SrTiO3(001) (tetragonal, SrO-terminated), starting from the bare surface, with 9.9 O per square nanometre exchanged for 2 F apiece, A = 1.21 nm² per surface cell by r2SCAN+rVV10 (remark: a rebuilt layer, which a real surface needn't reach) => q_Ti from Bader analysis before modification, averaged over surface Ti that will bond to 2 added F 2.32 e, avg. Bader partial charge, surface Ti carrying 2 added F, after modification 2.36 e, avg. Ti-O back bond length, surface before modification, intact bonds, surface Ti with 2 added F 1.960 Å, average length of the unbroken Ti–O back bonds after surface modification, for surface Ti atoms with 2 added F attached 1.899 Å
Co(0001) surface carrying 28.5 adsorbed hydrogen atoms per nm², with no termination before adsorption, A = 0.63 nm² per surface cell by r2SCAN+rVV10 (remark: a lower structure may exist) => q_Co from Bader analysis before modification, averaged over surface Co that will bond to 1 added H 0.02 e, avg. Bader partial charge, surface Co carrying 1 added H, after modification 0.08 e, starting mean length of the surviving Co–Co back bonds at surface Co to which 1 added H will be bonded 2.454 Å, avg. Co-Co back bond length, modified surface, intact bonds, surface Co with 1 added H 2.480 Å